rhombohedral Sr₃V₂O₈ (011̄5) covered by cubic AlAs (110), fit 2 by r2SCAN+rVV10 → work of separation 0.946 J/m², shortest distance across 1.83 Å, interface dipole 1.57 eV
orthorhombic BaSiN₂ (010) covered by monoclinic CoGe (001) by r2SCAN+rVV10 (remark: this method failed a lab check: work of separation) → work of separation 1.23 J/m²
Im-3m Na(100) on P63/mmc C(0001) by r2SCAN+rVV10 → work of separation 0.384 J/m², shortest distance across 2.74 Å, contact potential -1.62 eV
tetragonal YVO₄ (100) covered by tetragonal CaCrO₄ (100) by r2SCAN+rVV10 → work of separation 1.25 J/m², shortest distance across 2.31 Å, interface dipole -0.459 eV
orthorhombic CsPbBr₃ (010) covered by orthorhombic Sr₃As₄ (010) by r2SCAN+rVV10 → work of separation 0.941 J/m², shortest distance across 2.76 Å, interface dipole -1.32 eV
V(110) on MgO(001) (rock salt structure) by r2SCAN+rVV10 (remark: this method failed a lab check: a work of adhesion's change between two substrates) → work of separation 1.14 J/m², work of adhesion (at most twice the metal's surface energy) 1.14 J/m², contact angle 128 degrees
trigonal Ta₂N (101̄0) covered by hexagonal PtSn (101̄0) by r2SCAN+rVV10 → work of separation 2.71 J/m², shortest distance across 2.49 Å, contact potential 0.303 eV
TiSi₂ (010) (Fddd) covered by hexagonal Nb₂GaC (0001), fit 2 by r2SCAN+rVV10 → work of separation 4.21 J/m², shortest distance across 2.52 Å, contact potential 0.390 eV
I4/mmm SnF4(001) on Fm-3m BaO(100) by r2SCAN+rVV10 → work of separation 0.575 J/m², shortest distance across 2.76 Å, interface dipole 3.60 eV
trigonal Mg₃Nb₆O₁₁ (112̄0) covered by cubic NdZn (110) by r2SCAN+rVV10 (remark: this method failed a lab check: work of separation) → work of separation 2.38 J/m²
I41/amd YSi2(001) on P-4m2 InGaSb2(001) [zincblende (100)] by r2SCAN+rVV10 (remark: this method failed a lab check: work of separation) → work of separation 0.832 J/m²
orthorhombic Sb₂S₃ (100) covered by rhombohedral Bi₂Te₃ (0001) by r2SCAN+rVV10 → work of separation 0.218 J/m², shortest distance across 3.59 Å, interface dipole -0.0492 eV